Computed values

PBEsol ΔSCF on HSE06 geometries gives an O atom (bonded to 2 Si at 1.60 to 1.62 Å with an angle of 149°; 4.3 Å from the defect's centre; 4.2 Å into the amorphous SiO2 from the interface) at interstitial H (charge -1; 5.3 Å into the amorphous SiO2 from the interface) in a stack of SiO2 on Si(001) under 1.5% biaxial tension (remark: atoms' shifts narrowly missed their lab check; one small model of the interface) an O 1s chemical shift from the average binding energy in the bulk-like region of the amorphous SiO2 in the absence of the defect of -0.76 eV, an initial-state part of ΔE_B(O 1s) w.r.t. the mean E_B of interior sites in amorphous SiO2 with the defect absent of -0.61 eV and a core-hole screening part of the oxygen 1s XPS peak shift from the mean position inside the defect-free amorphous SiO2 layer of -0.15 eV.
transition-state theory on rev-vdW-DF2//r2SCAN+rVV10 predicts that the reaction [C6H4N3]* + MoCl5 → Cl* + [C6H4N3]MoCl4 at a full inhibitor layer of benzotriazole (bound by benzotriazole + NH2* → C6H4N3* + NH3; 3.4 per nm²) on amorphous Si3N4 film surface with NH2 and NH site densities of 4.3 and 4.3 nm⁻², respectively (lateral cell area 1.16 nm², under 10 Pa of gas) (remark: not checked against measurements; from a constrained structure, not a true saddle; its edge-sharing tetrahedra may be unusually reactive; one patch of a glass that a learned potential made; the slab has a lower form; with estimated vibrations) has a log10 of the net turnover frequency in s⁻¹ at 250 °C, neglecting competing reactions of -9.3, a log10 of the net turnover frequency in s⁻¹ at 400 °C, neglecting competing reactions of -7.7 and a log10 of the net turnover frequency in s⁻¹ at 550 °C, neglecting competing reactions of -6.6.
detailed balance with unit sticking on RPBE//rev-vdW-DF2 gives Cu(111) with adsorbed Al(CH3)I2 (remark: the same calculation in rev-vdW-DF2 missed its lab check on binding energies) a log10 k_des(200 °C) in s⁻¹ of 8.7, a log10 k_des(300 °C) in s⁻¹ of 10.1 and a log10 k_des(400 °C) in s⁻¹ of 11.0.
BEEF-vdW on rescaled rev-vdW-DF2 geometries gives the (111) face of rhodium with one nickel atom incorporated substitutionally in its first atomic layer (remark: the same calculation in rev-vdW-DF2 missed its lab check on pure metals) a substitutional defect formation energy E_f (μ_Ni from ferromagnetic bulk Ni, μ_Rh from bulk Rh) of 0.08 eV and an E_seg (vs. equivalent site 4.3 Å deep, negative when this site is preferred) of -0.19 eV.
r2SCAN+rVV10 predicts that the reaction In(HCOO)* + F* + HCOOH(g) → In(HCOO)2* + HF(g) at a top In atom (originally bonded to 3 O and 3 F) on F-terminated bixbyite In2O3(111) (3.4 F nm⁻²) (lateral cell area of 1.78 nm²) (remark: not checked against measurements; a state may be metastable) has a reaction energy of ligand uptake of 0.00 eV.
HSE06 on r2SCAN geometries gives an O atom (bonded to 4 In; 2.68 Å from the defect) at an O vacancy holding one H (charge -1; as H on metal; the missing O was bonded to 1 In and 2 Zn; nearest metals Zn at 1.8 Å, Zn at 2.0 Å, In at 2.2 Å, In at 3.2 Å and Zn at 3.3 Å) in amorphous indium zinc oxide with an atomic In:Zn ratio of 1:2 (remark: such values missed their lab check; a learned potential made the glass; it may ionize in a larger cell; metals trap two of the electrons, and in HSE06 such forms are almost never as stable as charge +1; the sign means little, as η is near 1) a ¹⁷O QCC (C_Q) of 2.48 MHz.
r2SCAN+rVV10 gives the anatase polymorph of TiO2 with 1 O-site vacancy and substitution of 2 Ti by Bi per 16 formula units (minimum-energy configuration among those examined, no residual stress, sp. gr. P-1, anatase parent-cell axes (a ≤ b)) (remark: this method missed its lab check; the anatase cell is partly reconstructed) a frequency of the a-polarised soft phonon of 254 1/cm, a soft-mode frequency along the b axis of 226 1/cm, a soft-mode frequency along the c axis of 291 1/cm, a proportion of the ionic dielectric response along a arising from the soft phonon of 0.14, a proportion of the ionic dielectric response along b arising from the soft phonon of 0.18 and a soft-mode fraction of the ionic dielectric constant along c of 0.12.
B2GP-PLYP-D3(BJ)//ωB97X-D3(BJ) predicts that gaseous PdO2⁺ (doublet, cation of: palladium dioxide) has an electronic energy of the sextet relative to the doublet of 0.28 eV.
r2SCAN with half a core hole gives an O atom (neighbours Ga at 1.91 Å (which has 4 O), Ga at 1.98 Å (4 O), In at 2.23 Å (5 O), In at 2.27 Å (5 O)) in amorphous indium gallium oxide with an atomic In:Ga ratio of 3:1 (defect-free quenched configuration #1, spectral broadening 1 eV, measured ZnO peak used as the energy calibration standard) (remark: such values missed their lab check; a learned potential made the glass) a photon energy at which the O K-edge absorption cross section first reaches 0.25 Mb of 532.53 eV, a center of gravity of the O K-edge absorption from 528 to 548 eV of 538.68 eV, an energy position of peak 1 of 2 in the O K-edge X-ray absorption near-edge structure of 535.6 eV and an O K-edge absorption peak energy (2nd of 2 peaks) of 538.3 eV.
r2SCAN with semicore states predicts that an O atom (bonded to 4 Zn at 1.93 to 2.02 Å) (the higher in coupling of 2 such) in amorphous gallium zinc oxide with an atomic Ga:Zn ratio of 1:5 (quenched structure 2, no defects) (remark: such values missed their lab check; a learned potential made the glass) has a ¹⁷O QCC (C_Q) of 1.78 MHz.
harmonic transition-state theory on optB88-vdW//rev-vdW-DF2 predicts that the surface step IrCl(CO)3* + H* → Ir(CO)3* + HCl* on the (111) face of iridium (remark: the same calculation in rev-vdW-DF2 missed its lab check on barriers) has a log10 of the forward rate constant in s⁻¹ at 200 °C, per site at unit coverages of 2.1, a log10 of the forward rate constant in s⁻¹ at 300 °C, per site at unit coverages of 4.2, a log10 of the forward rate constant in s⁻¹ at 400 °C, per site at unit coverages of 5.6 and a log10 of the reverse reaction rate per site in s⁻¹ at unit coverages and 300 °C of 10.5.
r²SCAN gives a Zn atom (bonded to 4 O at 1.95 to 2.11 Å) in amorphous Ga-Zn oxide (Ga:Zn = 1:1) (defect-free, quenched sample 2) (remark: such values missed their lab check; a learned potential made the glass) a C_Q(⁶⁷Zn) of -22.5 MHz and an EFG asymmetry parameter η of 0.74.
r2SCAN-D4//ωB97X-D3(BJ) predicts that the gas-phase TaBr5 + Al(CH3)2Cl ligand-exchange product complex before dissociation into TaBr4Cl and Al(CH3)2Br (singlet state) (remark: not checked against measurements) has a ΔH_298 with respect to the isolated reactants of -84.9 kJ mol⁻¹.
HSE06 ΔSCF predicts that an N atom (bonded to 1 Si at 1.84 Å, 1 Al at 1.91 Å and 2 Ga at 1.98 to 2.06 Å; 5.1 Å from the defect's centre; 0.7 Å into the Al0.25Ga0.75N from the interface at the N face (000-1) of Al0.25Ga0.75N) at an N vacancy (charge +3; 1.8 Å into the amorphous Si3N4 from the interface at the N face (000-1) of Al0.25Ga0.75N) in a stack of Si3N4/Al0.25Ga0.75N (polar faces) (remark: atoms' shifts narrowly missed their lab check; one small model of the interface) has a XPS binding-energy shift of N 1s from the same atom's defect-free value of 2.76 eV.
r2SCAN+rVV10 gives Mo(C6H6)2 on hydroxylated monoclinic ZrO2(-111) with 4.5 bridging OH per nm² (adsorbed without dissociation, 0.75/nm²) a total Bader charge summed over the adsorbate atoms, net of nuclear charge of 0.04 e and an adsorption-induced vacuum level shift of -0.52 eV.
PBE0-D3(BJ)//ωB97X-D3(BJ) gives dissociative electron ionisation of an isolated SnF3(NH2) molecule giving neutral SnF2(NH2), F⁺ and 2 outgoing electrons (remark: not checked against measurements) an E_th (thermochemical, 0 K) of 21.90 eV.
transition-state theory on r2SCAN+rVV10 gives the reaction Si2H6(g) → SiH3* + SiH3* (dissociative adsorption; SiH3 goes to the Si atom and SiH3 to the Ge atom) at the two atoms of one dimer (bare Si and bare Ge) on H/Si(001)-(2×1), H-covered everywhere but the reaction site (2.36 nm² slab cell) (remark: this method missed its lab check on barriers) a log k (base 10, s⁻¹) referenced to the adsorbed state, T = 800 °C of 8.8 and a log k (base 10, s⁻¹) referenced to the adsorbed state, T = 1000 °C of 9.3.
r2SCAN+rVV10 gives a free-standing (011) film of 8 cation layers cut from antipolar orthorhombic (Pbca) Hf0.5Zr0.5O2 (indexed on a 10.0 × 5.2 × 5.1 Å cell, Hf and Zr in alternate planes, bare) (remark: not checked against measurements) a distance between cation planes 1 and 2, counting from the side with the higher vacuum potential of 1.625 Å, a distance between cation planes 2 and 3, counting from the side with the higher vacuum potential of 1.888 Å, a distance between cation planes 3 and 4, counting from the side with the higher vacuum potential of 1.815 Å, a distance between cation planes 4 and 5, counting from the side with the higher vacuum potential of 1.826 Å, a distance between cation planes 5 and 6, counting from the side with the higher vacuum potential of 1.811 Å and a distance between cation planes 6 and 7, counting from the side with the higher vacuum potential of 1.882 Å.
harmonic transition-state theory on r2SCAN+rVV10//rev-vdW-DF2 gives the reaction Si2H6* + Cl* → SiH3SiH2* + HCl* on Ru/Si-terminated CsCl-type RuSi(110) (remark: the same calculation in rev-vdW-DF2 missed its lab check on barriers; a bond is so stretched that an adsorbate may be little more than its pieces) a log10 of the reverse reaction rate per site in s⁻¹ at unit coverages and 300 °C of 12.9.
B2GP-PLYP-D3(BJ)//ωB97X-D3(BJ) gives the gas-phase ion-pair formation e⁻ + IrCp(CO)(PMe3) → IrCp(CO)⁻ + PMe3⁺ + e⁻ (remark: not checked against measurements) an E_th (thermochemical, 0 K) of 9.40 eV.
r2SCAN+rVV10 gives silver cluster (n = 2) on a bare TiC(100) substrate (unreacted with the surface) (remark: this method missed its lab check) an energy of the heaped or upright form less the flat-lying form of 0.69 eV.
r²SCAN gives a Zn atom (bonded to 4 O and 1 H; to 4 O without the defect; 1.74 Å from the defect) at interstitial H (charge -1; as H on metal; nearest metals Zn at 1.6 Å, Zn at 1.7 Å, Ga at 2.5 Å, Ga at 2.8 Å and In at 3.5 Å) in am-InGaZnO4 (remark: not checked against measurements; a learned potential made the glass; usually not the lowest form at this charge; includes a lasting rearrangement of the glass; without the cell's charged background, about 0.2 eV higher per unit of positive charge; with the core hole its sign may differ) a Zn 1s XPS binding energy shift (initial-state approximation) referenced to the mean of all Zn sites in the defect-free film of 0.10 eV and an initial-state Zn 1s core-level binding energy shift relative to the same atom in the defect-free structure of -0.05 eV.
harmonic transition-state theory on optB88-vdW//rev-vdW-DF2 predicts that the surface dissociation step HCN* + * → CH* + N* on Co/Si-terminated CoSi(100) (remark: the same calculation in rev-vdW-DF2 missed its lab check on barriers) has a log10(k_f/s⁻¹) at 200 °C of -1.3, a log10(k_f/s⁻¹) at 300 °C of 1.1, a log10(k_f/s⁻¹) at 400 °C of 2.8, a log10 of the reverse reaction rate per site in s⁻¹ at unit coverages and 300 °C of 2.0 and a log10 of the reaction probability per incident gas molecule at 300 °C of -5.2.
transition-state theory on optB88-vdW//r2SCAN+rVV10 (no better than guessing on published processes) gives the initial uptake of tetrakis(dimethylamido)hafnium after the inhibitor butanal (100 Pa; a full layer wherever it stays) on bare tungsten(110) versus amorphous HfO2, OH coverage 6.7 nm⁻² (precursor pressure at the surface 10 Pa) (remark: r2SCAN+rVV10 missed its lab check on sticking probabilities; first steps on ideal surfaces, not a film's selectivity; one patch of a glass that a learned potential made; this approach missed its lab check on selectivity; uptake on HfO2 is rough; uptake on W(110) may be too high) a log10 of the W(110)/HfO2 uptake rate ratio at 150 °C of -16.1, a log10 of the W(110)/HfO2 uptake rate ratio at 250 °C of -15.1 and a log10 of the W(110)/HfO2 uptake rate ratio at 350 °C of -14.3.